Simulation summary

Compound & Space group & System & Functional & Remark & Result \\
\hline
MoS2 & - & sheet & DFT (PBEsol) & - & electron affinity (EA) 4.16 eV \\
K2TaNbO6 & Fm-3m, cubic & - & DFT (PBEsol) & without LO-TO splitting & ω_max(Γ) 899 cm-1 \\
SnSi3 & P-3m1 & -1.5% biaxial strain in the (10-10) plane & PET-OMat-S (machine-learned potential) & - & lowest ω_opt(Γ) (< 0 if imaginary) 46.50 cm-1 \\
diopside (CaMgSi2O6) & C2/c & +1.5% uniaxial strain along [010] & DFT (PBE) & - & longest Ca–neighbour distance in the first coordination sphere 2.849 Å; mean transverse normal strain -0.318 % \\